First-principles data

We ran CHGNet 0.3.0+D3(BJ) (machine-learned potential) on sodium ferrite (NaFeO<sub>2</sub>) (space group No. 12) (biaxially strained by +1% in the (001) plane) (remark: doubtful) and found that its energy relative to the unstrained cell is 1.314 meV/atom and its mean in-plane stress, positive in tension is 1.913 GPa.